First-principles data

formula, case, theory, remark, binding energy (positive if bound) relative to interstitial F 5.5 Å into the SnO (Fermi level at the VBM of SnO) [eV], binding energy (positive if bound) relative to interstitial F 5.5 Å into the SnO (Fermi level at mid-gap of SnO) [eV], binding energy (positive if bound) relative to interstitial F 5.5 Å into the SnO (Fermi level at the CBM of SnO) [eV]
an O vacancy with added F near the interface of amorphous Al2O3 on SnO(001), 2.7 Å into the SnO from interface 1, HSE06+D3(BJ), one site in one model; includes a wider rearrangement of the stack; a lower state of another sort isn't counted; not checked against measurements, 0.10, 0.34, 0.45